According to r2SCAN, Ag$_3$TaF$_8$ (C2/c) has a C$_{44}$ of 8.3 GPa, a C$_{55}$ of 17.2 GPa, a C$_{66}$ of 3.7 GPa, a C$_{15}$ of 7.1 GPa, a C$_{25}$ of 10.6 GPa and a C$_{35}$ of 11.2 GPa. According to r2SCAN+rVV10, K3Na2SnAs3 (Cmce) has a C$_{11}$ of 44.9 GPa, a C$_{12}$ of 10.1 GPa, a C$_{13}$ of 15.0 GPa, a C$_{22}$ of 42.4 GPa, a C$_{23}$ of 16.2 GPa and a C$_{33}$ of 41.2 GPa. At the r2SCAN+U level, CaV$_2$O$_4$ (P1) shows a C$_{24}$ of -19.8 GPa, a C$_{25}$ of 6.6 GPa, a C$_{26}$ of -3.3 GPa, a C$_{34}$ of 3.4 GPa, a C$_{35}$ of 5.0 GPa and a C$_{36}$ of -7.9 GPa. At the r2SCAN level, ScPdAs (Pnma) shows a C$_{11}$ of 185 GPa, a C$_{12}$ of 93.8 GPa, a C$_{13}$ of 79.4 GPa, a C$_{22}$ of 206 GPa, a C$_{23}$ of 109 GPa and a C$_{33}$ of 234 GPa. At the r2SCAN+rVV10 level, C$_{16}$H$_{16}$Cl$_2$N$_4$O$_6$ (P$\bar{1}$) shows a C$_{45}$ of -5.0 GPa, a C$_{46}$ of -0.5 GPa and a C$_{56}$ of 1.9 GPa. According to r2SCAN+rVV10, C$_9$H$_{16}$Cl$_2$NO$_8$Pr (P$\bar{1}$) has a C$_{44}$ of 8.4 GPa, a C$_{55}$ of 11.1 GPa, a C$_{66}$ of 7.0 GPa, a C$_{14}$ of 0.5 GPa, a C$_{15}$ of -3.3 GPa and a C$_{16}$ of 1.2 GPa. At the r2SCAN level, Ni6ZnAl8 (R-3) shows a C$_{15}$ of -6.2 GPa. According to r2SCAN, LaY$_2$Ge$_4$ (Immm) has a C$_{44}$ of 49.4 GPa, a C$_{55}$ of 7.8 GPa and a C$_{66}$ of 76.4 GPa. At the r2SCAN level, Y$_{12}$ScC$_7$ (R$\bar{3}$) shows a C$_{11}$ of 139 GPa, a C$_{12}$ of 44.0 GPa, a C$_{13}$ of 37.0 GPa, a C$_{33}$ of 152 GPa, a C$_{44}$ of 49.6 GPa and a C$_{14}$ of -4.6 GPa. At the r2SCAN level, tin triphosphide (R$\bar{3}$m) shows a C$_{11}$ of 117 GPa, a C$_{12}$ of 32.7 GPa, a C$_{13}$ of 32.8 GPa, a C$_{33}$ of 47.1 GPa, a C$_{44}$ of 31.8 GPa and a C$_{14}$ of 16.8 GPa. According to r2SCAN+rVV10, AgSnGe$_2$Te$_4$ (P2/m) has a C$_{44}$ of 32.8 GPa, a C$_{55}$ of 33.9 GPa, a C$_{66}$ of 27.6 GPa, a C$_{15}$ of -14.1 GPa, a C$_{25}$ of 14.1 GPa and a C$_{35}$ of 0.5 GPa. According to r2SCAN, Sc$_2$MgTiN (P4/mmm) has a C$_{11}$ of 205 GPa, a C$_{12}$ of 42.5 GPa, a C$_{13}$ of 73.5 GPa, a C$_{33}$ of 211 GPa, a C$_{44}$ of 95.8 GPa and a C$_{66}$ of 80.9 GPa. At the r2SCAN level, Pd$_3$ScO$_6$ (Cmmm) shows a C$_{44}$ of 31.8 GPa, a C$_{55}$ of 57.3 GPa and a C$_{66}$ of 85.0 GPa. According to r2SCAN, Y2WO6 (P42/mnm) has a C$_{11}$ of 219 GPa, a C$_{12}$ of 157 GPa, a C$_{13}$ of 119 GPa, a C$_{33}$ of 377 GPa, a C$_{44}$ of 60.5 GPa and a C$_{66}$ of 156 GPa. According to r2SCAN, Sr$_2$CaPd$_6$PtB$_2$ (R$\bar{3}$m) has a C$_{11}$ of 193 GPa, a C$_{12}$ of 85.1 GPa, a C$_{13}$ of 60.7 GPa, a C$_{33}$ of 196 GPa, a C$_{44}$ of 36.0 GPa and a C$_{14}$ of 7.0 GPa. At the r2SCAN level, Yb$_2$Zn(SO$_4$)$_2$(TeO$_3$)$_2$ (P$\bar{1}$) shows a C$_{44}$ of 32.8 GPa, a C$_{55}$ of 26.4 GPa, a C$_{66}$ of 30.8 GPa, a C$_{14}$ of -16.1 GPa, a C$_{15}$ of -6.6 GPa and a C$_{16}$ of 3.8 GPa. At the r2SCAN level, SrBi$_2$ScO$_6$ (R3) shows a C$_{15}$ of 0.8 GPa. According to r2SCAN, PdAu$_2$Zn (P4/mmm) has a C$_{11}$ of 208 GPa, a C$_{12}$ of 129 GPa, a C$_{13}$ of 135 GPa, a C$_{33}$ of 204 GPa, a C$_{44}$ of 71.4 GPa and a C$_{66}$ of 52.2 GPa. At the r2SCAN level, Nb$_{11}$W (Immm) shows a C$_{11}$ of 211 GPa, a C$_{12}$ of 192 GPa, a C$_{13}$ of 147 GPa, a C$_{22}$ of 223 GPa, a C$_{23}$ of 135 GPa and a C$_{33}$ of 264 GPa. At the r2SCAN level, CaMn$_3$Ge$_2$ (P6$_3$/mmc) shows a C$_{11}$ of 120 GPa, a C$_{12}$ of 62.5 GPa, a C$_{13}$ of 21.2 GPa, a C$_{33}$ of 93.6 GPa and a C$_{44}$ of 33.8 GPa. According to r2SCAN+rVV10, NaErCl4 (P2/c) has a C$_{11}$ of 32.1 GPa, a C$_{12}$ of 20.3 GPa, a C$_{13}$ of 19.2 GPa, a C$_{22}$ of 36.4 GPa, a C$_{23}$ of 17.5 GPa and a C$_{33}$ of 48.4 GPa. According to r2SCAN, LaPd$_6$In (P4/mmm) has a C$_{11}$ of 173 GPa, a C$_{12}$ of 111 GPa, a C$_{13}$ of 115 GPa, a C$_{33}$ of 177 GPa, a C$_{44}$ of 58.7 GPa and a C$_{66}$ of 50.2 GPa. According to r2SCAN, MnPdAu2 (I-4m2) has a C$_{11}$ of 184 GPa, a C$_{12}$ of 137 GPa, a C$_{13}$ of 125 GPa, a C$_{33}$ of 200 GPa, a C$_{44}$ of 61.8 GPa and a C$_{66}$ of 78.1 GPa. At the r2SCAN level, Ca$_5$Ga$_6$ (Cmmm) shows a C$_{44}$ of 27.5 GPa, a C$_{55}$ of 35.6 GPa and a C$_{66}$ of 34.9 GPa.